Simulation summary

When La4Ni3Pb4 (R3) is calculated with r2SCAN, the Pb 6s PDOS per atom integrated over occupied states is 1.5, the DOS-weighted average of E − EF over occupied Pb 6s states is -8.93 eV, the Pb 6p PDOS per atom integrated over occupied states is 2.7 and the DOS-weighted average of E − EF over occupied Pb 6p states is -2.47 eV.